r2SCAN+rVV10 run on bare W(110), tricarbonyl(trimethylenemethane)ruthenium adsorbed on a full inhibitor layer of 3-hexyne (bound by hexyne → C6H9* + ½ H2; 3.4 per nm²), 1.48 nm² cell (remark: not checked against measurements) finished: molecular ΔE_ads (negative for binding) = -0.50 eV
optB88-vdW//r2SCAN+rVV10 run on clean (0001) facet of Ru, tricarbonyl(trimethylenemethane)ruthenium adsorbed on a full inhibitor layer of butylphosphonic acid (bound by BuPO3H2 → PC4H10O3* + ½ H2; 5.7 per nm²), 1.57 nm² cell (remark: not checked against measurements; the reference layer relaxed to a lower form) finished: molecular ΔE_ads (negative for binding) = -0.53 eV
ωB97M-V//r2SCAN+rVV10 run on amorphous Si3N4, surface groups: 4.3 NH2/nm² + 4.3 NH/nm², tetrakis(ethylmethylamido)hafnium adsorbed on a full inhibitor layer of acetylacetone (enol) (bound by Hacac + NH2* → C5H7O2* + NH3; 3.4 per nm²), 1.16 nm² cell (remark: not checked against measurements; one patch of a glass that a learned potential made; the slab has a lower form) finished: molecular ΔE_ads (negative for binding) = -0.96 eV
optB88-vdW//r2SCAN+rVV10 run on clean (111) facet of Cu, bis(ethylcyclopentadienyl)ruthenium adsorbed on a full inhibitor layer of acetylacetone (enol) (bound by Hacac → C5H7O2* + ½ H2; 2.7 per nm²), less one molecule per cell,, 1.48 nm² cell (remark: not checked against measurements; the inhibitors move aside, over an unknown barrier) finished: molecular ΔE_ads (negative for binding) = -1.12 eV
r2SCAN+rVV10 run on amorphous HfO2 with 6.7 OH per nm², tetrakis(dimethylamido)hafnium adsorbed on a full inhibitor layer of pivalic acid (bound by tBuCOOH + OH* → C5H9O2* + H2O; 3.3 per nm²), 1.19 nm² cell (remark: not checked against measurements; one patch of a glass that a learned potential made) finished: molecular ΔE_ads (negative for binding) = -0.64 eV
ωB97M-V//r2SCAN+rVV10 run on amorphous Al2O3 with 7.2 OH/nm², H2 adsorbed on a full inhibitor layer of trichloro(propyl)silane (bound by Si(nPr)Cl3 + H* → SiC3H7Cl2* + HCl; 2.7 per nm²), 1.11 nm² cell (remark: r2SCAN+rVV10 missed its lab check on layers' densities and losses; one patch of a glass that a learned potential made; the slab has a lower form) finished: molecular ΔE_ads (negative for binding) = -0.14 eV
ωB97M-V//r2SCAN+rVV10 run on amorphous TiO2 with 4.1 OH/nm², HfCl4 adsorbed on a full inhibitor layer of butylphosphonic acid (bound by BuPO3H2 + OH* → PC4H10O3* + H2O; 3.4 per nm²), less one molecule per cell,, 1.46 nm² cell (remark: not checked against measurements; a better pose may have been missed; one patch of a glass that a learned potential made; the reference layer relaxed to a lower form) finished: molecular ΔE_ads (negative for binding) = -1.46 eV
rev-vdW-DF2//r2SCAN+rVV10 run on amorphous SiO2 with 4.1 OH/nm², Mo(CO)6 adsorbed on a full inhibitor layer of HCOOH (bound by HCOOH + OH* → CHO2* + H2O; 4.1 per nm²), 1.45 nm² cell (remark: not checked against measurements; one patch of a glass that a learned potential made; the slab has a lower form) finished: molecular ΔE_ads (negative for binding) = -0.43 eV